DFT results

Formula; Symmetry; Method; net magnetization [μ_B/atom]
RbLiFe₂Cl₈; C2/m; r2SCAN+U+rVV10; 0.00